aqueous [Ru(C2H7O7P2)(H2O)5]²⁺, octahedral, doublet, ligand bound by 1 phosphoryl O, protonated at alcohol O and phosphoryl O ×3; ligand, in any protonation state: 1-hydroxyethane-1,1-diphosphonate by ωB97M-V/SMD//B3LYP-D4 with no outer waters -> Wiberg bond order from Ru to the ligand's phosphoryl O 0.49, min. Ru–O(aqua) Wiberg bond order (WBO) 0.34, maximum ruthenium–water bond order (Wiberg) 0.42